First-principles data

fragmentation of gaseous Ta(SiH3)F4 into TaF4 and SiH3⁻ upon electron capture / CCSD(T)//ωB97X-D3(BJ) (remark: not checked against measurements) / thermodynamic threshold energy at 0 K: 0.94 eV
Ru-for-Ti substitution at the (113) twin interface in TiSi2 with the C54 structure, solute coverage of one atom per 0.72 nm², a < b < c setting / DFT (r2SCAN) (remark: not checked against measurements) / solute segregation energy to the energetically preferred site from a substitutional site in bulk TiSi2 (negative if bound): -1.14 eV